Computed values

## amorphous HfO₂ surface at a coverage of 6.7 F atoms per nm², Ta atom (bonded to 5 Cl, and to F of the surface) of intact adsorbed TaCl5, θ = 0.84 nm⁻²
PBEsol ΔSCF on r2SCAN+rVV10 geometries results
remark: its lab check passed, but had no case like this; one small patch, and a learned potential made the glass; the surface is metastable, as it has a lower form; its calibration, in a metal, may not carry over; less sure, as electrons probably drifted into a level that the hole pulls down; less sure for a transition metal in a compound
Ta 4f7/2 binding energy (referenced to the vacuum level of the adsorbate-free surface, calibrated to one measured line): 32.85 eV